Calculated properties

## zinc blende Al0.75Sc0.25N:As with As on 8.33% of anion sites, stress-free, one quasi-random Al36Sc12N44As4 cell
HSE06 on r²SCAN+rVV10 geometries results
remark: this method missed its lab check
calculated energy gap (counting any defect levels): 2.46 eV

## perovskite BaZrO3 with 1 Ca for Zr and 1 O vacancy in 8 formula units, lowest arrangement found, stress-free, space group Pm
DD-PBE0 on r²SCAN+rVV10 geometries results
remark: not checked against measurements
calculated energy gap: 4.54 eV

## perovskite (SrZrO3)_8 cell with Al occupying 1 and Nb occupying 1 of the Zr positions, lowest arrangement found, stress-free, space group P-1
HSE06 on r²SCAN+rVV10 geometries results
remark: not checked against measurements
calculated energy gap: 4.34 eV

## Gd-doped wurtzite GaN with Gd on 33.3% of cation sites, (0001) film at +1% biaxial strain, one quasi-random Ga32Gd16N48 cell, uniform polarization reversal through the layered hexagonal structure
HSE06 on r²SCAN+rVV10 geometries results
remark: 4f levels left out
calculated energy gap (at the transition state): 2.36 eV

## HfO2 + 6.25 at.% La (cation basis), orthorhombic Pbca, antipolar, with 1.56% of O sites empty to balance the dopant charge, clamped to the polar phase's (001) plane at +3% biaxial strain, in its own lowest orientation, one quasi-random Hf30La2O63 cell
HSE06 on r²SCAN+rVV10 geometries results
remark: not checked against measurements
calculated energy gap (counting any defect levels): 5.66 eV

## monoclinic (P21/c) ZrO2 with Pr on 12.5% of the cation sites and compensating vacancies on 3.12% of the O sites, stress-free, one quasi-random Zr28Pr4O62 cell
HSE06 results
remark: not checked against measurements; 4f levels left out
calculated energy gap (counting any defect levels): 5.17 eV

## a bilayer of GaSe-type GaInTe2 (Te-Ga-In-Te from the bottom) in AbbA BaaB stacking, sites lettered from the bottom, anions in capitals
r²SCAN+rVV10 results
remark: not checked against measurements
calculated energy gap: 1.15 eV

## a bilayer of ZrSSe (S-Zr-Se from the bottom) in AbC BaC stacking, sites lettered from the bottom, anions in capitals
rev-vdW-DF2 results
remark: not checked against measurements
calculated energy gap: 0.56 eV

## antipolar o-ZrO2 (Pbca) with 6.25% of cation sites occupied by Si and 6.25% by Ce, stress-free, one quasi-random Zr28Si2Ce2O64 cell
HSE06 on r²SCAN+rVV10 geometries results
remark: not checked against measurements
calculated energy gap (counting any defect levels): 3.79 eV

## w-AlN with 6.25% Si and 2.08% compensating vacancies on the cation sublattice, (0001) film at -2% biaxial strain, one quasi-random Al44Si3N48 cell, lowest unconstrained path found for polarization reversal in 48 formula units
HSE06 on r²SCAN+rVV10 geometries results
calculated energy gap (at the transition state): 4.25 eV

## ZrO2 + 6.25 at.% Mg (cation basis), orthorhombic Pbca, antipolar, with 3.12% of O sites empty to balance the dopant charge, clamped to the polar phase's (001) plane at 0% biaxial strain, in its own lowest orientation, one quasi-random Zr30Mg2O62 cell
HSE06 on r²SCAN+rVV10 geometries results
remark: not checked against measurements
calculated energy gap (counting any defect levels): 5.24 eV

## ZrO2, tetragonal, S.G. P42/nmc, cation sites 3.12% Ba and 6.25% Nb, stress-free, one quasi-random Zr29Nb2BaO64 cell
HSE06 on r²SCAN+rVV10 geometries results
remark: not checked against measurements
calculated energy gap (counting any defect levels): 4.79 eV